First-principles data

At the HSE06 (relaxed in HSE06) level, H interstitial in amorphous In-Ga-Zn-O (In:Ga:Zn = 2:1:2) (mean over sites) (remark: a learned potential made the glass; not checked against measurements; some of its traps are shallow in r2SCAN, and may ionise in a larger cell) shows an energy change from the hydride to a hydroxyl with two neighboring trapped electrons at charge -1 of -0.52 eV.
According to HSE06, interstitial H in amorphous In-Ga-Zn oxide (In:Ga:Zn = 2:1:3) (mean over sites) (remark: a learned potential made the glass; not checked against measurements; some of its traps are shallow in r2SCAN, and may ionise in a larger cell) has an energy change from the hydride to a hydroxyl with two neighboring trapped electrons at charge -1 of -0.51 eV.
According to HISS, H interstitial in low-density amorphous InGaZnO4 (4.75 g/cm³) (mean over sites) (remark: a learned potential made the glass; not checked against measurements; some of its traps are shallow in r2SCAN, and may ionise in a larger cell) has an energy change from the hydride to a hydroxyl with two neighboring trapped electrons at charge -1 of -0.38 eV.
At the HISS level, H interstitial in amorphous In-Ga-Zn-O (In:Ga:Zn = 10:1:1) (mean over sites) (remark: a learned potential made the glass; not checked against measurements; some of its traps are shallow in r2SCAN, and may ionise in a larger cell) shows an energy change from the hydride to a hydroxyl with two neighboring trapped electrons at charge -1 of -0.16 eV.
According to r2SCAN, interstitial H in amorphous In-Ga-Zn oxide (In:Ga:Zn = 2:1:1) (mean over sites) (remark: a learned potential made the glass; not checked against measurements; some of its traps are shallow in r2SCAN, and may ionise in a larger cell) has an energy change from the hydride to a hydroxyl with two neighboring trapped electrons at charge -1 of -0.44 eV.
According to HISS, H interstitial in amorphous In-Ga-Zn-O (In:Ga:Zn = 4:1:1) (mean over sites) (remark: a learned potential made the glass; not checked against measurements; some of its traps are shallow in r2SCAN, and may ionise in a larger cell) has an energy change from the hydride to a hydroxyl with two neighboring trapped electrons at charge -1 of -0.30 eV.
At the HSE06 (relaxed in HSE06) level, interstitial H in non-crystalline In-Ga oxide of metal ratio In:Ga = 1:2 (mean over sites) (remark: a learned potential made the glass; not checked against measurements; some of its traps are shallow in r2SCAN, and may ionise in a larger cell) shows an energy change from the hydride to a hydroxyl with two neighboring trapped electrons at charge -1 of -0.34 eV.
According to HISS, H interstitial in amorphous In-Ga-Zn-O (In:Ga:Zn = 3:1:1) (mean over sites) (remark: a learned potential made the glass; not checked against measurements; some of its traps are shallow in r2SCAN, and may ionise in a larger cell) has an energy change from the hydride to a hydroxyl with two neighboring trapped electrons at charge -1 of -0.24 eV.